Calculations on monoclinic Ca₆Se₃S₂ [C2/m] with DFT (PBEsol) yield an atomic volume of 25.9 Å3/atom.

Calculations on trigonal CsAg₂ScP₂O₈ [P3̄m1] with r2SCAN+D3(BJ)-ATM yield an atomic volume of 13.6 Å3/atom.

Calculations on NaCa2InBr6 [R3] with r2SCAN+rVV10 yield an atomic volume of 32.5 Å3/atom.

Calculations on rhombohedral ordered SnS₀.₂₅Se₀.₂₅Te₀.₅ [R3m] (+1.2% biaxial strain in the (11-20) plane) with r2SCAN meta-GGA (remark: without LO-TO splitting) yield an ω_max(Γ) of 193 cm-1.